| Crystal | Symmetry | System | Theory | G0W0 electron affinity of the most stable surface [eV] | G0W0 ionization potential of the most stable surface [eV] |
|---|---|---|---|---|---|
| (001)-oriented orthorhombic strontium germanate surface | P212121 | - | G₀W₀@r2SCAN, with the vacuum from r2SCAN | 1.43 | 7.93 |
| (011)-oriented monoclinic lead arsenite surface | P21/c | - | G₀W₀@r2SCAN, with the vacuum from r2SCAN | 2.04 | 6.83 |
| (210)-oriented barite-type barium selenate surface | - | - | G₀W₀@r2SCAN, with the vacuum from r2SCAN | 2.33 | 9.83 |
| margarosanite (Ca2PbSi3O9) | - | (001) surface plane | G₀W₀@r2SCAN, with the vacuum from r2SCAN | 1.18 | 8.26 |